Crystal & Space group & Method & Remark & Enthalpy of formation [eV atom⁻¹] \\
\hline
NbIr & P2/m & HSE06 & - & -0.63 \\
BaFeSO & P21/m & vdW-DF-C09 & doubtful: it includes the strain energy of another functional's geometry & -1.83 \\
Cd2Hg2SSeTe2 & Cmm2 & LDA & - & -0.30 \\
tetragonal TiPd$_{2}$In & No. 123 & PBEsol & - & -0.58 \\
Sb2OSTe & C2/m & SevenNet-0+D3(BJ) (machine-learned potential) & - & -0.58 \\
LaPdCuZn & R3m & optB88-vdW & - & -0.52 \\
hexagonal CaCu$_{2}$Au$_{3}$ & No. 191 & GAM & - & -0.11 \\
tetragonal CrWMo$_{2}$Pt$_{8}$ & No. 139 & BLYP & doubtful: it includes the strain energy of another functional's geometry & -0.25 \\
orthorhombic In$_{2}$Al$_{3}$P$_{4}$As & No. 44 & PET-OMat-S+D3(BJ) (machine-learned potential) & - & -0.40 \\
LiHfNO & P-6m2 & RPA@r2SCAN & - & -2.24 \\
orthorhombic NbRuRhCu & No. 47 & r2SCAN & - & -0.26 \\
Mg3ZrRh4 & R-3m & PBEsol & - & -0.62 \\
trigonal HgCd$_{3}$SeTe$_{3}$ & No. 156 & PBEsol & - & -0.35 \\
PdAuAgCu & P4mm & HSE06 & - & -0.14 \\
Ca2WS5 & C2 & r2SCAN & - & -1.36 \\
cubic RuGaGe & No. 216 & HSE06 & - & -0.12 \\
In6P3BiSb2 & P3m1 & PET-OMat-S (machine-learned potential) & - & -0.08 \\
trigonal ScPbIO$_{6}$ & No. 149 & PBEsol & - & -1.54 \\
WMnFeAl & F-43m & r2SCAN & - & -0.10 \\
trigonal HfNb$_{2}$C$_{3}$ & No. 164 & vdW-DF2 & doubtful: it includes the strain energy of another functional's geometry & -0.74 \\
CuAl3As2Se2 & P-4m2 & LDA & doubtful: it includes the strain energy of another functional's geometry & -0.53 \\
tetragonal MgLaAg$_{2}$Al & No. 119 & HSE06 & - & -0.28 \\
tetragonal Ba$_{2}$SbZnN & No. 123 & SevenNet-l3i5 (machine-learned potential) & - & -0.34 \\
AgInSnTeSe3 & P1 & SCAN & doubtful: it includes the strain energy of another functional's geometry & -0.37 \\